First-principles data

We ran PBEsol on a (1 0 0) slab of Au2SnBi intermetallic [#59] (4.4 Å thin film) and found that its density of states within about 0.2 eV of the Fermi level is 0.466 states/eV per atom.

We ran HSE06 on a (1 0 0) slab of Sr2NiH5 (strontium nickel hydride) [#107] (7.8 Å thin film) and found that its density of states within about 0.2 eV of the Fermi level is 0.256 states/eV per atom.

When TiTaNbRh intermetallic [#216] is calculated with r2SCAN, the density of states within about 0.2 eV of the Fermi level is 0.908 states/eV per atom and the mean Fermi velocity is 3.002 10⁵ m/s.

When a (100) film of HfMo2Ga2 (about 10 Å thick (on the ordered crystal's own axes), with In for the outermost Ga) is calculated with PBEsol, the density of states within about 0.2 eV of the Fermi level is 0.782 states/eV per atom.

We ran r2SCAN on the (100) surface of Y2ScGe2 [P4/mbm] (3.6 Å film) and found that its density of states within about 0.2 eV of the Fermi level is 1.451 states/eV per atom.

When a (1 0 1) slab of WPd5Cu4 intermetallic [#123] (11.0 Å thin film) is calculated with r2SCAN+SOC, the density of states within about 0.2 eV of the Fermi level is 0.594 states/eV per atom.

We ran r2SCAN on a (11-20) slab of HfZr2NbN4 (hafnium zirconium niobium nitride) [#166] (4.8 Å thin film) and found that its density of states within about 0.2 eV of the Fermi level is 0.632 states/eV per atom.

We ran r2SCAN on a (1 0 0) slab of LaAg2Al2 intermetallic [#139] (9.0 Å thin film) and found that its density of states within about 0.2 eV of the Fermi level is 0.659 states/eV per atom.